Q: What does r2SCAN give for MgHf3N4 (magnesium hafnium nitride) [No. 221] (face: (6 1 0))?
A: The area fraction of {610} facets in the Wulff shape is 0.0 %.